Ni5Ge in Cmmm by PBEsol+SOC -> net magnetic moment 0.1 μB/atom